DFT results

1. monoclinic Na2RuO3 [C2/m]: PBE ρ 4.670 g/cm³, mean nearest-neighbour distance 2.127 Å, lattice constant a 5.472 Å, cell length b 9.480 Å, unit cell dimension c 5.665 Å, lattice parameter β (conventional cell) 109.3 deg
2. BP, (110)-oriented slab, slab thickness of about 10 Å: PBE electron affinity 5.1 eV
3. tetragonal CsK [P4/mmm]: MS2 (remark: doubtful: it relaxed to a cell whose proportions differ from the given one's by over 8%) mean atomic volume 96 Å³/atom
4. cubic Si4GeC3 [P-43m], Ge_i^{0}, 32-atom supercell: PBE maximum displacement of a host atom from its unrelaxed position 1.765 Å
5. monoclinic Pt4SSe7 [Pm], ultrathin sheet, 1 monolayer: PBE+D3(BJ) formation enthalpy -0.2 eV atom⁻¹
6. AgP2BiSe6, P_Se^{0} (3-fold site) in a sheet, 30-atom supercell: PBE thickness between the outermost atoms 3.910 Å, maximum displacement of a host atom from its unrelaxed position 0.458 Å
7. orthorhombic SnSiO4 [Cmmm], Sn_Si^{0}, 24-site supercell, all Δμ = 0 relative to the elemental phases: PBEsol (remark: doubtful) E_form 3.1 eV
8. rhombohedral Cd2SSe [R3m], (11-20)-oriented surface, 4.2 Å slab: rev-vdW-DF2 VBM depth below vacuum 6.0 eV